Calculations on the (010) surface of In2O3 [Pbcn] (11.2 Å film) with PBE yield a mean NN distance of 2.132 Å, a height difference between the highest and lowest nuclei in the film of 10.63 Å and a shortest interatomic distance of 2.032 Å.

Calculations on v_Cl× in PbFCl-type barium hydride chloride (pure-element reservoirs, 24-atom supercell) with SevenNet-l3i5 (machine-learned potential) yield a defect formation energy of 3.65 eV.